First-principles data

Calculations on Cu2S2SiTe2Zn (space group Fmm2) with DFT-r2SCAN yield a median photon energy hν for optical transitions of 4.618 eV.

Calculations on Ni_Co in CoFeSi (space group P-62m) (1/9 substitution) with DFT-r2SCAN yield a DOS near E_F (about ±0.4 eV) of 0.508 states/eV per atom, a spin polarization P close to the Fermi level of -59.88 %, a total spin moment per cell of 27.11 Bohr magnetons and a highest spin magnetic moment among all atomic sites of 2.614 Bohr magnetons.

With DFT-PBEsol, we obtain for vanadium monoboride (space group P2_1/m) (remark: doubtful: it relaxed to a cell whose proportions differ from the given one's by over 8%) a DOS near E_F (about ±0.4 eV) of 0.324 states/eV per atom.

Calculations on the (11-20) face of GaHf2N (space group R-3m) (4.8-Å-thick slab) with DFT-r2SCAN yield a work function φ of 3.46 eV.

Calculations on FeNi5Pt (space group R3m) with rev-vdW-DF2 (remark: doubtful: it includes the strain energy of another functional's geometry) yield a formation energy per atom of 0.04 eV/atom.

Calculations on La_Y (next to 2 Au and 4 Se) in AuSe4Y5 (space group I4/m) (1/20 substitution) with DFT-HSE06 yield a DOS near E_F (about ±0.4 eV) of 0.351 states/eV per atom.

Calculations on Co_Pt in HfNi4Pt (space group F-43m) (1/4 substitution) with DFT-PBEsol yield a spin polarization P close to the Fermi level of -14.91 %, a total spin moment per cell of 2.406 Bohr magnetons and a highest spin magnetic moment among all atomic sites of 1.649 Bohr magnetons.

Calculations on Ba3Ge2Zn4 (space group C2/m) with DFT-PBEsol yield a compression modulus of 42 GPa.

With DFT (LDA), we obtain for a neutral Cr vacancy in CrTiHfN3 (space group P3m1) (24-atom cell, from the pure elements) (remark: not the ground state; doubtful: it includes the strain energy of another functional's geometry) a formation enthalpy of 0.93 eV.

With PBE0@PBE, we obtain for the (001) face of rock-salt silver chloride (space group Fm-3m) (16.3-Å-thick slab) a conduction band minimum below the vacuum level of 3.82 eV. Experimentally, AgCl (Fm-3m) has an electron affinity of 3 eV.

With SCAN+rVV10, we obtain for neutral Ag_In (site 3 of 5) in Ag3In5Sn (space group Cm) (27-atom supercell, referenced to the pure elements) (remark: doubtful: it includes the strain energy of another functional's geometry) a formation enthalpy of 0.12 eV.

Calculations on AsO6PbV (space group P312) with r2SCAN+rVV10 yield a formation energy per atom of -1.85 eV/atom.

Calculations on the (100) face of Ca2MgSe3 (space group Immm) (4.0-Å-thick slab) with DFT (LDA) (remark: doubtful: it includes the strain energy of another functional's geometry) yield an E_surf of 0.74 J/m².

Calculations on Au_Cu in CuC4NH3I (space group P-1) (1/4 substitution) with r2SCAN+D3(BJ) yield a unit-cell edge length a of 4.332 angstrom, a unit-cell edge length b of 7.448 angstrom, a c of 8.992 angstrom, an average distance from the dopant site to its nearest neighbor of 2.109 angstrom and a relative change in volume per atom of 2.776 %.

Calculations on Ge substituting for Ga in Ti3Ga (space group Pm-3n) (1 in 8) with HSEsol yield a DOS near E_F (about ±0.4 eV) of 0.935 states/eV per atom.

With DFT-HSE06, we obtain for Se_C (6-fold site) in Al6C3N2 (space group R-3m) (1/12 substitution) a substitutional energy of 2.71 eV.

Calculations on neutral Ni_Pd in Ni2PdS4 (space group I4_1/amd) (28-atom supercell, referenced to the pure elements) with DFT-PBEsol yield a formation enthalpy of -0.27 eV.

Calculations on the (11-20) surface of InAlTe2 (space group R3m) (8.1 Å film) with DFT-PBEsol yield an IP of 5.00 eV.

Calculations on neutral Sn_Pb in Pb2S2SnTe (space group P-3m1) (24-atom supercell) with DFT (LDA) (remark: doubtful: the k-points may have missed a band edge, or a crossing of bands) yield a calculated largest spacing between adjacent energy levels near the Fermi level of 0.269 eV and a calculated HOMO-LUMO gap of 0.269 eV.

Calculations on the (110) face of AgC2Rb (space group P4/mmm) (9.5-Å-thick slab) with r2SCAN+rVV10 yield a conduction band minimum below the vacuum level of 2.34 eV.

With DFT (LDA), we obtain for Zn_Ga (site 1 of 3) in Al4Ga3N7 (space group Cm) (1/6 substitution) a calculated largest spacing between adjacent energy levels near the Fermi level of 2.745 eV and a calculated HOMO-LUMO gap of 0.000 eV.

Calculations on the (11-20) face of F6MoZn (space group R-3) (13.0-Å-thick slab) with r2SCAN+rVV10 yield an E_surf of 0.75 J/m².

Calculations on Cl_F (6-fold site) in Cs2F6RbTi (space group I4/m) (1/18 substitution) with DFT-PBEsol yield a DOS near E_F (about ±0.4 eV) of 0.387 states/eV per atom, a spin polarization P close to the Fermi level of 97.28 %, a total spin moment per cell of 3 Bohr magnetons and a highest spin magnetic moment among all atomic sites of 0.772 Bohr magnetons.

Calculations on ordered Mg2Hf0.25Zr0.75Pb (space group I4/mmm) with DFT (LDA) (remark: doubtful: it includes the strain energy of another functional's geometry) yield an excess enthalpy over a mechanical mixture of P4/mmm Mg2HfPb and P4/mmm Mg2ZrPb of -0.293 meV/atom.